Simulation summary

crystal & space group & functional & remark & result \\
\hline
Sr2BiSbO6 & P21/c & r2SCAN shifted to the HSE06 gap & - & direct absorption onset at α = 1 μm⁻¹ 3.98 eV; calculated energy difference ΔE (absorption onset minus band gap) 0.79 eV; direct absorption onset at α = 10 μm⁻¹ 4.06 eV; direct absorption coefficient at 589 nm 0.00 per μm; maximum theoretical PV efficiency for a 0.5-micrometer-thick absorber (direct absorption only) 0.0 % \\
MnGe2Te2F2 & P-4m2, no. 115 & r²SCAN & - & energy above the hull (EAH) 435 meV/atom; cohesive energy (E_coh) 3.31 eV per atom; volumetric mass density 5.61 g/cc; heat of formation with spin-orbit effects included -0.837 eV per atom \\
La2RhIrGe4 & Amm2, no. 38 & r²SCAN & - & cell volume per atom 21 Å³ per atom \\
MoCo3Ni12 & P4/mmm & r²SCAN & - & cell volume per atom 11 Å³ per atom \\
LaMgZn & P-62m, no. 189 & r²SCAN & - & Mg–Zn nearest-neighbor distance 2.91 Å; La–Zn nearest-neighbor distance 3.14 Å \\
SrNi2Al & P63/mmc, no. 194 & r²SCAN & - & E_f -0.3 eV per atom \\
BiIrF8 & P21/m, no. 11 & r2SCAN+rVV10 & - & cell volume per atom 14 Å³ per atom \\
Hf2Pd2AlSb & I-42d, no. 122 & r²SCAN & - & mean net atomic charge of Hf from Bader analysis 1.70 e; mean net atomic charge of Pd from Bader analysis -2.10 e; mean net atomic charge of Al from Bader analysis 1.25 e; mean net atomic charge of Sb from Bader analysis -0.44 e \\
NbCoB & Pnma, no. 62 & r²SCAN & - & E_f -0.5 eV per atom \\
Tl3TmSc2Te6 & C2/m & HSE & 4f levels left out & calculated smallest direct band-gap energy Eg,dir 1.15 eV \\
Sr3Cu2O4F2 & I4/mmm, no. 139 & r2SCAN+U & - & largest magnetic moment from the spin density integrated over an atomic sphere 0.56 Bohr magnetons \\
Cu3PO4 & I-42m & r²SCAN & - & interband transition threshold 0.30 eV; solar absorptance of an opaque sample 87 %; visible light transmittance of a 10 nm film 86 %; width of the hyperbolic frequency range 0.00 eV; mean imaginary part of the interband dielectric function from 800 to 2500 nm 1.4 \\